Q: What does PBEsol ΔSCF on r2SCAN+rVV10 geometries give for a surface Mo atom (bonded to H and 10 Mo; 0.1 Å above the adsorbate-free surface's top heavy atom) beside intact adsorbed acetylacetone (enol) on clean (110) surface of molybdenum (coverage 0.89 × 10¹⁴ cm⁻²) (remark: its lab check passed, but had no case like this)?
A: The Mo 3d5/2 XPS peak position on a Fermi-referenced binding-energy scale calibrated with one measured line is 227.77 eV and the Mo 3d5/2 binding energy shift relative to the substrate peak is -0.13 eV.